First-principles data

1. Co-Pt-Ni-Al compound Co2PtNi2Al3 (Cmmm, no. 65): optB86b-vdW D(E) averaged from about 0.4 eV below to about 0.4 eV above EF 0.842 states/eV per atom
2. kingstonite (Rh3S4), neutral Rh-site vacancy (site 2 of 4), 42-atom cell: vdW-DF-C09 D(E) averaged from about 0.4 eV below to about 0.4 eV above EF 0.387 states/eV per atom
3. yttrium platinum boride (YPt6B2) (P6/mmm, no. 191), neutral B-site vacancy, 54-atom cell: r2SCAN D(E) averaged from about 0.4 eV below to about 0.4 eV above EF 0.320 states/eV per atom
4. Ca-Rh-Al compound Ca2RhAl3 (R-3m, no. 166), neutral Al-site vacancy, 24-atom cell: rMS-RPBEl D(E) averaged from about 0.4 eV below to about 0.4 eV above EF 0.519 states/eV per atom
5. yttrium copper oxide (Y3CuO) (Cmcm, no. 63), neutral Cu-site vacancy, 30-atom cell: LDA D(E) averaged from about 0.4 eV below to about 0.4 eV above EF 0.825 states/eV per atom
6. La-Y-Pt compound La3YPt8 (Cm, no. 8): LDA D(E) averaged from about 0.4 eV below to about 0.4 eV above EF 0.513 states/eV per atom
7. Ag-Ga-Sn compound Ag12Ga3Sn (P4/mmm, no. 123): PBEsol (remark: doubtful: the k-mesh, or the interpolation on it, may be too coarse) D(E) averaged from about 0.4 eV below to about 0.4 eV above EF 0.339 states/eV per atom
8. hafnium zirconium tantalum nitride (HfZr3Ta2N6) (Cm, no. 8), Cl incorporated on the N sublattice (next to 2 Hf, 2 Ta and 2 Zr), 1 in 18: HSE06 D(E) averaged from about 0.4 eV below to about 0.4 eV above EF 0.283 states/eV per atom
9. Hf2ZrC3 (P-1), Sc substituting for Zr, 1 in 4: PBEsol D(E) averaged from about 0.4 eV below to about 0.4 eV above EF 0.180 states/eV per atom
10. trilayer nickelate La4Ni3O8, W incorporated on the Ni sublattice (site 1 of 2), 1 in 6: PBEsol D(E) averaged from about 0.4 eV below to about 0.4 eV above EF 0.284 states/eV per atom, spin polarisation near the Fermi level -23.22 %, cell spin magnetic moment 1.742 μB
11. Au-Ag-In compound Au3Ag3In2 (P3m1, no. 156), neutral Ag-on-In antisite defect (next to 3 Ag and 6 In), 32-atom cell: r²SCAN+SOC D(E) averaged from about 0.4 eV below to about 0.4 eV above EF 0.297 states/eV per atom
12. Ru2RhNi2Al5 (P4mm), neutral Ru vacancy (14-fold site), 40-atom cell: PBEsol D(E) averaged from about 0.4 eV below to about 0.4 eV above EF 0.427 states/eV per atom
13. plutonium ruthenium boride (PuRuB4) (Cmmm, no. 65), Hf incorporated on the Pu sublattice, 1 in 4: LDA (remark: not the ground state) D(E) averaged from about 0.4 eV below to about 0.4 eV above EF 0.745 states/eV per atom, spin polarisation near the Fermi level 61.87 %, cell spin magnetic moment 13.19 μB, largest local magnetic moment (spin contribution) 4.015 μB
14. Hf-Rh-Sn compound HfRhSn (P-62c, no. 190), neutral Sn-site vacancy, 36-atom cell: PBEsol D(E) averaged from about 0.4 eV below to about 0.4 eV above EF 0.452 states/eV per atom
15. damiaoite (PtIn2), Ru incorporated on the Pt sublattice, 1 in 8: LDA D(E) averaged from about 0.4 eV below to about 0.4 eV above EF 0.435 states/eV per atom
16. NbMoN2 (P-6m2): optB88-vdW D(E) averaged from about 0.4 eV below to about 0.4 eV above EF 0.441 states/eV per atom
17. Co-Cu-Sn compound CoCuSn2 (P-6m2, no. 187): r2SCAN D(E) averaged from about 0.4 eV below to about 0.4 eV above EF 0.669 states/eV per atom
18. Au-Ag compound Au6Ag (P4/mmm, no. 123): WC D(E) averaged from about 0.4 eV below to about 0.4 eV above EF 0.254 states/eV per atom
19. WAl5 (P6322), Ru substituting for W, 1 in 6: OFR2 D(E) averaged from about 0.4 eV below to about 0.4 eV above EF 0.227 states/eV per atom
20. Ca-Pb compound Ca5Pb3 (P63/mcm, no. 193): optB88-vdW D(E) averaged from about 0.4 eV below to about 0.4 eV above EF 0.682 states/eV per atom
21. TiAl2 (Cmmm), Ru substituting for Al (site 1 of 3), 1 in 24: r²SCAN+rVV10 D(E) averaged from about 0.4 eV below to about 0.4 eV above EF 0.509 states/eV per atom
22. Sr-Zn-Ga compound SrZn3Ga9 (C2/m, no. 12), Si incorporated on the Ga sublattice (site 1 of 5), 11.1% Si: r2SCAN D(E) averaged from about 0.4 eV below to about 0.4 eV above EF 0.322 states/eV per atom
23. Ti2Sn3SSe9 (P1, no. 1), neutral Sn-site vacancy (site 2 of 3), 30-atom cell: HSE06+D3(BJ) D(E) averaged from about 0.4 eV below to about 0.4 eV above EF 0.234 states/eV per atom
24. Mg-Ti-Sn compound Mg2TiSn (P4/mmm, no. 123), Pb incorporated on the Mg sublattice, 1 in 16: r²SCAN+rVV10 D(E) averaged from about 0.4 eV below to about 0.4 eV above EF 0.616 states/eV per atom